- Cu₃TaSe₂S₂ in Cmm2: PET-OMAD-S+D3(BJ) (machine-learned potential) mean atomic volume 19.6 Å3/atom
- OsAl2 in I4/mmm, neutral Al vacancy, under -1.6% of biaxial strain in the (001) plane, 27-atom cell: PBE mean outward displacement of first-shell atoms from the defect site -0.018 Å, maximum displacement of a host atom from its unrelaxed position 0.174 Å
- BaS2 in C2/c, (010) surface, 4.8 Å film: HSE06@PBE VBM depth below vacuum 5.88 eV
- monoclinic HfO₂, neutral missing hafnium atom, 24-atom cell, Hf-rich: PET-OMat-S+D3(BJ) (machine-learned potential) E_f 16.71 eV
- TiMoSi₂(100) slab in Pmn2₁, 3.9 Å film: SevenNet-l3i5 (machine-learned potential) surface formation energy 1.72 J/m2
- GaAlAs2 in C2, (100) surface, 20.3 Å film: PBE0@PBE computed direct band gap 2.263 eV
- BiSb₃Se₄Te₂ in Pm, ultrathin sheet, 2 layers: HSE06@PBE electron affinity 4.53 eV
- Sn₃Si₄ in R3m, substitutional aluminum impurity at the silicon site (site 1 of 8), 4.17% Al: PBEsol unit-cell parameter a 4.137 Å, c-axis length 73.18 Å, average distance from the dopant site to its 4 nearest neighbors 2.550 Å, change in cell volume per atom 0.574 %